DFT results

formula; symmetry; case; method; atomic volume [A^3/atom]
Ni5Si (nickel silicide); P-62m; +2.25% uniaxial strain along [11-20]; GGA-PBEsol; 10.4